Simulation summary

Crystal  Theory  Remark  W_sep [J/m^2]
cubic VN(100) deposited on chalcopyrite AgInTe2(001)  r2SCAN+rVV10  this method failed a lab check: work of separation  0.642